(11-20)-oriented MoTiN<sub>2</sub> surface (P-6m2, #187), 7.1 Å thick layer | DFT-LDA | vacuum work function 4.32 eV
Si<sub>4</sub>GeC<sub>3</sub> (P3m1, #156) | rev-vdW-DF2 (remark: doubtful: it includes the strain energy of another functional's geometry) | formation energy per atom 0.04 eV/atom
Zn2SO (P-4m2) | SevenNet-0 (machine-learned potential) | elastic Debye temperature θ<sub>D</sub> 341.6 K
TiWSe<sub>4</sub> (P-6m2, #187), Nb-on-W substitution, substituted fraction x = 1/4 | rev-vdW-DF2 | lattice parameter a 3.406 Å | unit-cell edge length c 12.83 Å | avg. dopant–NN distance (6 neighbors) 2.595 Å | change in cell volume per atom 0.840 %
Na3SbSe3S (R3m) | PET-OMat-S (machine-learned potential) | compression modulus 18 GPa
(010)-oriented Ga<sub>3</sub>As<sub>2</sub>Sb surface (Imm2, #44), 12.3 Å thick layer | revPBE | electron affinity (EA) 3.68 eV
Zn4GeSi3N8 (P-4) | HSE06@PBE | theoretical largest E<sub>g</sub> near the Fermi energy 4.430 eV | theoretical energy of the lowest unoccupied state relative to the highest occupied state 4.430 eV
half-Heusler LaPtBi (F-43m), neutral H interstitial, 24-atom cell, from the pure elements | rev-vdW-DF2 (remark: doubtful: it includes the strain energy of another functional's geometry) | defect formation energy 0.73 eV
(110)-oriented zincblende SnGe surface, 4.3 Å layer with hydrogen surface passivation | DFT (PBEsol) | ionisation energy 4.88 eV
NbSSe (R3m), sheet, 4 layers | PBE+D3(BJ) | cleavage energy E<sub>cl</sub> 0.62 J/m²
4Hb-TaSe2 (P63/mmc), sheet, 1 layer | r2SCAN+D3(BJ) | vacuum work function 4.73 eV
In$_{2}$AlGaS$_{6}$ (R3) | DFT (PBE) | formation energy per atom -0.63 eV/atom
(100)-oriented alpha-Co<sub>2</sub>Si surface, 7.2 Å thick layer | DFT (PBEsol) | magnetization M 0.47 μ_B/atom
CdPbS<sub>2</sub> (R-3m, #166) | PBE0@PBE | theoretical E<sub>g</sub>^dir 2.220 eV
(010)-oriented Ga<sub>2</sub>ZrScGe<sub>2</sub> surface (Amm2, #38), 5.8 Å thick layer | r2SCAN meta-GGA | nearest-neighbor distance averaged over all atoms 2.781 Å | slab thickness d between the centres of the outermost atoms 4.574 Å | minimum interatomic distance 2.649 Å
Sb2SSeTe (No. 11), two-dimensional crystal, thickness 1 layer | PBE+D3 | ionisation energy 4.96 eV
B<sub>2</sub>NP (Cm, #8), O-on-N substitution (site 1 of 3), substituted fraction x = 1/8 | DFT (PBEsol) | theoretical energy of the lowest unoccupied state relative to the highest occupied state 0.000 eV
NbSe2 (P63/mmc), sheet, 2 layers | PBE+D3(BJ) | cleavage energy E<sub>cl</sub> 0.65 J/m²
GaIn<sub>5</sub>Sb<sub>3</sub>As<sub>3</sub> (Cm, #8) | r2SCAN meta-GGA | average distance from As to its 4 nearest neighbors 2.648 Å | average distance from Sb to its 4 nearest neighbors 2.782 Å
Hg<sub>3</sub>Cd<sub>2</sub>ZnS<sub>3</sub>Te<sub>3</sub> (Cm, #8) | r2SCAN meta-GGA | lattice parameter a 7.569 Å | b-axis lattice constant 13.13 Å | unit-cell edge length c 7.511 Å
(11-20)-oriented GaInSb<sub>2</sub> surface (P3m1, #156), 9.1 Å thick layer | DFT (PBE) | ionisation energy 4.76 eV
MgSiO3 (C2/m), (001) surface, 11.0 Å film | revPBE | electron affinity (EA) 3.05 eV
(110)-oriented RbCsGeF<sub>6</sub> surface (F-43m, #216), 9.5 Å thick layer | HSE06@PBE | electron affinity (EA) 1.91 eV
(110)-oriented 3C-SiC surface (F-43m, #216), 9.3 Å layer with hydrogen surface passivation | PBE+D3(BJ) | ionisation energy 5.09 eV
ScInN2 (R-3m) | DFT (PBEsol) | theoretical bandgap 1.81 eV
(001)-oriented orthorhombic CaCl<sub>2</sub> surface (Pnnm, #58), 10.3 Å thick layer | r2SCAN meta-GGA | electron affinity (EA) 1.34 eV
(110)-oriented rocksalt AlN surface, 4.3 Å thick layer | LAK | ionisation energy 4.45 eV; vs lab value: AlN (P63mc): ionisation energy = 9.5 eV (air-exposed epitaxial film, unchanged after sputter and anneal, synchrotron ARUPS)
AuAg3 (R-3m), (11-20) surface, 5.9 Å film | EAM (force field) | surface energy σ 1.09 J/m²
(010)-oriented C<sub>2</sub>GeSi<sub>5</sub> surface (Cm, #8), 10.6 Å thick layer | DFT (PBE) | nearest-neighbor distance averaged over all atoms 1.908 Å | slab thickness d between the centres of the outermost atoms 9.711 Å | minimum interatomic distance 1.533 Å
SrFe2As2 (I4/mmm), (101) surface, 7.5 Å film | r2SCAN meta-GGA (remark: doubtful) | average DOS within approximately ±0.2 eV of the Fermi level 0.780 states/eV per atom
InSc<sub>4</sub>N<sub>5</sub> (C2/m, #12), neutral O at an interstitial site, relative to the pure elements, supercell of 30 atoms | PBE+rVV10L (remark: doubtful: it includes the strain energy of another functional's geometry) | defect formation energy 0.68 eV
(11-20)-oriented NbTaP<sub>2</sub> surface (P-6m2, #187), 6.6 Å thick layer | DFT (PBE) (remark: doubtful: it includes the strain energy of another functional's geometry) | surface energy σ 2.52 J/m²